Simulation summary

## FO3ScSr2 in P4/nmm
DFT-PBEsol results
G_VRH: 47.58 GPa
VRH Young's modulus: 123.8 GPa
second-order elastic constant C11: 171.6 GPa
second-order elastic constant C12: 70.15 GPa
second-order elastic constant C13: 68.59 GPa

## B3N2VZr4 in R-3m, in the unit cell of Zr4VC3N2
DFT-PBEsol results
near-Fermi-level density of states (DOS, window half-width ≈ 0.2 eV): 0.298 states/eV per atom